Calculated properties

an Ir3Sr gate on HfO2 was studied in r²SCAN with HSE06 band edges (remark: a learned potential made the glass; doubtful), where its φBp equals 4.28 eV.